DFT results

Crystal, Case, Functional, Remark, Activation energy from the adsorbed reactant [eV], E_TS − E(separately adsorbed products) [eV]
the reaction Ru(CH3C(O)CHC(CH2)O)(acac)2* → Ru(acac)2* + CH3C(O)CHC(CH2)O* on Ru(0001) precovered with 15.7 Si per nm², "1.59 nm² cell, acac: acetylacetonate", rev-vdW-DF2, this method missed its lab check on clean surfaces' barriers; the search may have missed a lower arrangement of the layer, 0.40, 2.59